Calculated properties

4H-SiC, substitutional Ca impurity at the Si site, 4H host, nearly Cs-symmetric S = 3/2 center at the silicon k site, net charge +1 by hybrid DFT (HSE06) (remark: such values missed their lab check; a state with opposed spins is lower; the ground state is unsure; not corrected for spin contamination; values under 150 MHz may be the supercell's; D's sign means little) -> spin-spin dipolar zero-field splitting parameter D -271 MHz, magnitude of the spin-spin contribution to the fine-structure parameter E 79 MHz